Relaxed structures from a DFT study of the reaction Al(CH3)2* → AlCH3* + CH3* (decomposition of an adsorbed fragment; the group's CH3 moves to a surface Ga atom that is two bonds from its site, and its Al atom bonds to a surface As atom that is bonded to its site) at a threefold atom at the trench's edge and the dimer atom that it bears (Ga-CH3 and As-Al(CH3)2) on otherwise clean GaAs(001)-β2(2×4)

They can include metastable forms and reference structures, such as a clean host or a free molecule. Learned potentials proposed many of the starting structures, and made any amorphous part.

A slab (AlAs56C3Ga44H33), relaxed in r2SCAN+rVV10 with the first 56 atoms held:
137
Lattice="15.9741 0 0 0 15.9741 0 0 0 27.5" pbc="T T F"
H 0.833 0 6
H 3.16 0 6
H 7.154 0 6
H 8.82 0 6
H 11.147 0 6
H 15.141 0 6
H 3.16 3.994 6
H 4.827 3.994 6
H 7.154 3.994 6
H 11.147 3.994 6
H 12.814 3.994 6
H 15.141 3.994 6
H 0.833 7.987 6
H 3.16 7.987 6
H 7.154 7.987 6
H 8.82 7.987 6
H 11.147 7.987 6
H 15.141 7.987 6
H 3.16 11.981 6
H 4.827 11.981 6
H 7.154 11.981 6
H 11.147 11.981 6
H 12.814 11.981 6
H 15.141 11.981 6
As 1.997 0 6.994
As 5.99 0 6.994
As 9.984 0 6.994
As 13.977 0 6.994
As 1.997 3.994 6.994
As 5.99 3.994 6.994
As 9.984 3.994 6.994
As 13.977 3.994 6.994
As 1.997 7.987 6.994
As 5.99 7.987 6.994
As 9.984 7.987 6.994
As 13.977 7.987 6.994
As 1.997 11.981 6.994
As 5.99 11.981 6.994
As 9.984 11.981 6.994
As 13.977 11.981 6.994
Ga 1.997 1.997 8.406
Ga 5.99 1.997 8.406
Ga 9.984 1.997 8.406
Ga 13.977 1.997 8.406
Ga 1.997 5.99 8.406
Ga 5.99 5.99 8.406
Ga 9.984 5.99 8.406
Ga 13.977 5.99 8.406
Ga 1.997 9.984 8.406
Ga 5.99 9.984 8.406
Ga 9.984 9.984 8.406
Ga 13.977 9.984 8.406
Ga 1.997 13.977 8.406
Ga 5.99 13.977 8.406
Ga 9.984 13.977 8.406
Ga 13.977 13.977 8.406
As 4.008 1.993 9.798
As 11.977 1.958 9.753
As 0.052 2.079 9.766
As 8.004 2.083 9.804
As 8.01 5.935 9.818
As 4.007 5.967 9.799
As 11.969 9.946 9.773
As 0.053 10.049 9.77
As 4.005 10.01 9.796
As 8.012 10.047 9.81
As 8.006 13.885 9.808
As 4.012 13.976 9.804
As 12.045 5.998 9.919
As 15.959 5.952 9.903
As 15.956 13.946 9.894
As 12.048 13.968 9.902
Ga 4.047 7.991 11.108
Ga 8.136 7.996 11.129
Ga 8.066 15.971 11.059
Ga 4.081 0 11.163
Ga 12.331 0.065 11.218
Ga 15.78 0.108 11.167
Ga 15.749 8.079 11.175
Ga 12.161 3.873 11.275
Ga 4.088 3.972 11.261
Ga 8.082 4.01 11.335
Ga 12.245 8.069 11.289
Ga 12.146 11.876 11.3
Ga 15.888 11.913 11.334
Ga 4.098 11.996 11.273
Ga 8.086 11.958 11.346
Ga 15.893 3.928 11.357
As 6.063 8.028 12.372
As 10.156 15.959 12.406
As 1.954 0.022 12.457
As 6.097 -0.001 12.46
As 1.962 7.988 12.481
As 10.125 7.998 12.567
As 10.079 3.976 12.744
As 2.073 12.016 12.733
As 14.07 0.731 12.816
As 14.02 3.269 12.813
As 6.051 3.943 12.786
As 2.114 3.98 12.794
As 14.063 8.724 12.825
As 14.025 11.266 12.809
As 10.056 11.918 12.802
As 6.07 12.01 12.803
Ga 2.713 1.838 13.84
Ga 9.511 1.843 13.78
Ga 2.748 6.129 13.794
Ga 2.619 9.89 13.784
Ga 2.68 14.141 13.809
Ga 9.509 14.09 13.771
Ga 6.06 6.171 13.882
Ga 6.019 9.816 13.99
Ga 6.101 1.774 14.114
Ga 10.242 6.074 14.072
Ga 6.099 14.183 14.098
Ga 10.087 9.824 14.205
H 12.662 5.755 14.75
H 12.435 9.989 15.206
C 11.757 5.987 15.314
As 8.046 6.595 15.267
As 7.889 9.128 15.465
As 4.16 1.236 15.629
As 8.069 1.244 15.59
As 4.205 6.89 15.598
As 4.105 9.379 15.563
C 11.429 9.972 15.629
As 4.146 14.704 15.603
As 8.064 14.707 15.58
H 11.897 6.935 15.832
H 11.59 5.195 16.046
H 11.258 10.901 16.175
H 11.337 9.135 16.321
Al 6.522 7.58 16.856
C 6.12 7.581 18.749
H 5.3 8.268 18.964
H 5.827 6.583 19.082
H 6.996 7.898 19.319

A slab (AlAs56C3Ga44H33), relaxed in r2SCAN+rVV10 with the first 56 atoms held:
137
Lattice="15.9741 0 0 0 15.9741 0 0 0 27.5" pbc="T T F"
H 0.833 0 6
H 3.16 0 6
H 7.154 0 6
H 8.82 0 6
H 11.147 0 6
H 15.141 0 6
H 3.16 3.994 6
H 4.827 3.994 6
H 7.154 3.994 6
H 11.147 3.994 6
H 12.814 3.994 6
H 15.141 3.994 6
H 0.833 7.987 6
H 3.16 7.987 6
H 7.154 7.987 6
H 8.82 7.987 6
H 11.147 7.987 6
H 15.141 7.987 6
H 3.16 11.981 6
H 4.827 11.981 6
H 7.154 11.981 6
H 11.147 11.981 6
H 12.814 11.981 6
H 15.141 11.981 6
As 1.997 0 6.994
As 5.99 0 6.994
As 9.984 0 6.994
As 13.977 0 6.994
As 1.997 3.994 6.994
As 5.99 3.994 6.994
As 9.984 3.994 6.994
As 13.977 3.994 6.994
As 1.997 7.987 6.994
As 5.99 7.987 6.994
As 9.984 7.987 6.994
As 13.977 7.987 6.994
As 1.997 11.981 6.994
As 5.99 11.981 6.994
As 9.984 11.981 6.994
As 13.977 11.981 6.994
Ga 1.997 1.997 8.406
Ga 5.99 1.997 8.406
Ga 9.984 1.997 8.406
Ga 13.977 1.997 8.406
Ga 1.997 5.99 8.406
Ga 5.99 5.99 8.406
Ga 9.984 5.99 8.406
Ga 13.977 5.99 8.406
Ga 1.997 9.984 8.406
Ga 5.99 9.984 8.406
Ga 9.984 9.984 8.406
Ga 13.977 9.984 8.406
Ga 1.997 13.977 8.406
Ga 5.99 13.977 8.406
Ga 9.984 13.977 8.406
Ga 13.977 13.977 8.406
As 4.008 1.993 9.798
As 11.977 1.959 9.754
As 0.052 2.079 9.766
As 8.004 2.083 9.803
As 8.01 5.936 9.817
As 4.006 5.966 9.799
As 11.969 9.947 9.774
As 0.053 10.049 9.77
As 4.005 10.01 9.795
As 8.012 10.048 9.81
As 8.006 13.886 9.807
As 4.013 13.975 9.804
As 12.044 5.999 9.919
As 15.959 5.953 9.904
As 15.956 13.946 9.895
As 12.048 13.969 9.902
Ga 4.046 7.99 11.107
Ga 8.136 7.996 11.129
Ga 8.066 15.971 11.059
Ga 4.081 -0.001 11.163
Ga 12.33 0.067 11.218
Ga 15.779 0.108 11.168
Ga 15.748 8.08 11.176
Ga 12.159 3.875 11.276
Ga 4.088 3.97 11.261
Ga 8.08 4.01 11.334
Ga 12.244 8.07 11.291
Ga 12.146 11.877 11.3
Ga 15.888 11.912 11.334
Ga 4.099 11.995 11.273
Ga 8.087 11.959 11.344
Ga 15.89 3.928 11.357
As 6.063 8.028 12.37
As 10.156 15.961 12.406
As 1.954 0.02 12.457
As 6.097 -0.001 12.46
As 1.962 7.988 12.482
As 10.124 7.997 12.569
As 10.077 3.977 12.744
As 2.074 12.015 12.733
As 14.069 0.732 12.817
As 14.018 3.27 12.814
As 6.051 3.944 12.786
As 2.112 3.978 12.793
As 14.063 8.726 12.827
As 14.025 11.267 12.809
As 10.056 11.919 12.801
As 6.071 12.009 12.801
Ga 2.713 1.835 13.841
Ga 9.511 1.845 13.78
Ga 2.746 6.126 13.795
Ga 2.621 9.89 13.786
Ga 2.682 14.14 13.809
Ga 9.51 14.09 13.77
Ga 6.064 6.172 13.881
Ga 6.024 9.815 13.987
Ga 6.102 1.775 14.113
Ga 10.234 6.073 14.076
Ga 6.1 14.182 14.098
Ga 10.084 9.824 14.206
H 12.668 5.858 14.759
H 12.432 10.023 15.197
C 11.743 5.977 15.325
As 8.04 6.589 15.279
As 7.892 9.126 15.465
As 4.161 1.233 15.629
As 8.069 1.246 15.591
As 4.209 6.889 15.592
As 4.111 9.378 15.563
C 11.43 9.978 15.626
As 4.146 14.7 15.603
As 8.065 14.708 15.579
H 11.813 6.882 15.928
H 11.622 5.114 15.981
H 11.243 10.894 16.188
H 11.362 9.129 16.304
Al 6.509 7.593 16.856
C 6.132 7.603 18.754
H 5.364 8.341 18.988
H 5.78 6.624 19.085
H 7.038 7.857 19.31

A slab (AlAs56C3Ga44H33), relaxed in r2SCAN+rVV10 with the first 56 atoms held:
137
Lattice="15.9741 0 0 0 15.9741 0 0 0 27.5" pbc="T T F"
H 0.833 0 6
H 3.16 0 6
H 7.154 0 6
H 8.82 0 6
H 11.147 0 6
H 15.141 0 6
H 3.16 3.994 6
H 4.827 3.994 6
H 7.154 3.994 6
H 11.147 3.994 6
H 12.814 3.994 6
H 15.141 3.994 6
H 0.833 7.987 6
H 3.16 7.987 6
H 7.154 7.987 6
H 8.82 7.987 6
H 11.147 7.987 6
H 15.141 7.987 6
H 3.16 11.981 6
H 4.827 11.981 6
H 7.154 11.981 6
H 11.147 11.981 6
H 12.814 11.981 6
H 15.141 11.981 6
As 1.997 0 6.994
As 5.99 0 6.994
As 9.984 0 6.994
As 13.977 0 6.994
As 1.997 3.994 6.994
As 5.99 3.994 6.994
As 9.984 3.994 6.994
As 13.977 3.994 6.994
As 1.997 7.987 6.994
As 5.99 7.987 6.994
As 9.984 7.987 6.994
As 13.977 7.987 6.994
As 1.997 11.981 6.994
As 5.99 11.981 6.994
As 9.984 11.981 6.994
As 13.977 11.981 6.994
Ga 1.997 1.997 8.406
Ga 5.99 1.997 8.406
Ga 9.984 1.997 8.406
Ga 13.977 1.997 8.406
Ga 1.997 5.99 8.406
Ga 5.99 5.99 8.406
Ga 9.984 5.99 8.406
Ga 13.977 5.99 8.406
Ga 1.997 9.984 8.406
Ga 5.99 9.984 8.406
Ga 9.984 9.984 8.406
Ga 13.977 9.984 8.406
Ga 1.997 13.977 8.406
Ga 5.99 13.977 8.406
Ga 9.984 13.977 8.406
Ga 13.977 13.977 8.406
As 4.011 1.999 9.805
As 11.975 1.964 9.754
As 0.048 2.074 9.759
As 8.002 2.088 9.807
As 8.009 5.939 9.822
As 4.011 5.969 9.805
As 4.011 10 9.804
As 8.008 10.04 9.817
As 11.971 9.951 9.768
As 0.049 10.062 9.757
As 8.004 13.883 9.812
As 4.012 13.972 9.807
As 15.956 5.95 9.896
As 12.046 5.994 9.912
As 15.957 13.943 9.895
As 12.05 13.979 9.896
Ga 8.061 -0.001 11.059
Ga 4.059 7.984 11.131
Ga 8.136 7.993 11.147
Ga 15.757 8.09 11.15
Ga 4.077 -0.001 11.163
Ga 12.331 0.073 11.218
Ga 15.778 0.105 11.163
Ga 12.159 3.877 11.28
Ga 15.896 3.919 11.345
Ga 4.087 3.979 11.276
Ga 8.075 4.017 11.342
Ga 12.267 8.065 11.267
Ga 12.165 11.89 11.279
Ga 15.901 11.911 11.338
Ga 4.088 11.989 11.276
Ga 8.081 11.951 11.35
As 10.154 0.004 12.404
As 1.936 7.992 12.44
As 6.075 7.983 12.429
As 1.949 0.009 12.455
As 10.157 8.008 12.544
As 6.093 15.971 12.461
As 14.07 0.734 12.815
As 14.021 3.272 12.807
As 2.079 3.974 12.759
As 6.056 3.958 12.812
As 10.073 3.995 12.753
As 14.073 8.725 12.807
As 14.029 11.267 12.799
As 2.078 11.989 12.756
As 6.057 12.004 12.813
As 10.081 11.954 12.767
Ga 2.687 1.842 13.827
Ga 9.505 1.859 13.783
Ga 2.624 6.126 13.791
Ga 2.619 9.845 13.808
Ga 2.678 14.13 13.807
Ga 9.516 14.108 13.767
Ga 5.95 6.151 13.998
Ga 5.928 9.81 14.002
Ga 6.091 1.778 14.11
Ga 10.242 6.104 14.074
Ga 10.198 9.874 14.135
Ga 6.091 14.185 14.105
H 12.665 5.81 14.752
H 12.541 10.041 15.165
C 11.751 5.986 15.324
As 8.043 6.683 15.261
As 7.997 9.26 15.28
As 4.143 1.245 15.617
As 8.06 1.245 15.589
As 4.091 6.727 15.585
As 4.08 9.237 15.596
C 11.531 9.991 15.572
As 4.136 14.711 15.603
As 8.065 14.707 15.577
H 11.868 6.907 15.895
H 11.604 5.15 16.008
H 11.452 9.125 16.231
H 11.338 10.895 16.153
Al 7.423 7.947 17.177
C 6.783 7.933 18.997
H 5.706 8.12 19
H 6.965 6.97 19.474
H 7.262 8.718 19.586
